DFT results

Fe7Pd intermetallic in #229 by LAK => atomic volume 13.1 A^3/atom
rock-salt ZrC in Fm-3m by DFT-r2SCAN => length of lattice vector a 4.711 Å, density 6.557 g cm⁻³, average nearest-neighbour interatomic distance 2.356 Å, shortest C–neighbor distance in the first coordination shell 2.356 Å, maximum first-shell bond length around carbon 2.356 Å; vs lab value: a = 4.698 Å (face-centred cubic), density 6.6 g/cm³ (cubic, 293 K)